Computed values

Ba$_2$Ga$_3$Si$_3$In$_2$ (C2) by r2SCAN-L (remark: doubtful: it includes the strain energy of another functional's geometry) -> BaGa$_3$In–BaSi$_3$In mixing energy (I4mm endmembers as reference) 15.84 meV atom⁻¹
BaGa$_2$SiIn (Fmm2) by HSE06 (remark: doubtful: it includes the strain energy of another functional's geometry) -> BaGa$_3$In–BaSi$_3$In mixing energy (I4mm endmembers as reference) -18.16 meV atom⁻¹